{"formula": "Y5Rh2Pt", "sg": "Fmmm", "case": "neutral Y self-interstitial (Y_{i}), 32-atom cell", "xc": "DFT-r2SCAN", "DOS near E_F (about ±0.4 eV) [states/eV per atom]": 0.756}
{"formula": "Ta2NbAsP2", "sg": "Amm2", "case": "(010) surface plane, 19.9 Å film", "xc": "vdW-DF3-opt1", "remark": "doubtful: it includes the strain energy of another functional's geometry", "specific surface energy [J/m^2]": 2.84}